Simulation summary

CsVCl6(110) surface (F-43m, no. 216), 14.2 Å film | HSE06 hybrid DFT | calculated Eg (direct) 2.079 eV
Ba4SbTe2Cl (I4/mmm), (100) surface, 3.4 Å film | r2SCAN meta-GGA | calculated Eg (direct) 1.244 eV